Within DFT-r2SCAN, SrIrGa3 [Cmcm] is found to have a permittivity at 633 nm (ε1) of -5.2 and a permittivity at 633 nm (ε2) of 25.